compound	space group	method	result
cubic BaVO3	-	r²SCAN	magnetic moment 0.2 Bohr magnetons per atom
TlBa2Cr2F11(112) surface	I4/mmm	r²SCAN+U	E_surf 0.5 J/m2